Simulation summary

With RPA@r²SCAN on r²SCAN+rVV10 geometries, we obtain for a 180° domain wall on the (010) plane of Pca2_1 HfO2 (with the tetragonal pattern reversed and the polar layers in register, which is locally Pbca) (remark: not checked against measurements; in a short cell, with convergence untested) a domain wall formation energy per unit area of -41 mJ/m² and a barrier for the whole wall to move one step, with oxygen staying in its cation tetrahedron of 578.0 mJ/m².